{"formula": "ordered In0.4Al0.6P", "sg": "C2", "case": "substitutional Sn impurity at the In site (Sn_In), 1-in-6 replacement", "xc": "DFT (r2SCAN)", "substitution energy E_sub [eV]": 1.71}
{"formula": "NiZrGe half-Heusler", "case": "substitutional B impurity at the Ge site (B_Ge), 1-in-8 replacement", "xc": "DFT (LDA)", "remark": "doubtful: it includes the strain energy of another functional's geometry", "substitution energy E_sub [eV]": 3.07}